- clean Mo(110), reaction RuCp2 → C10H9Ru* + H* (by C-H scission; RuCp2 = bis(cyclopentadienyl)ruthenium), 1.12 nm² cell: r²SCAN+rVV10 (remark: crowded by its periodic images) Bader atomic charge of the Mo atom taking part in the reaction, at the transition state 0.22 e, Bader atomic charge of the C atom taking part in the reaction, at the transition state -0.37 e, Bader atomic charge of the H atom taking part in the reaction, at the transition state -0.14 e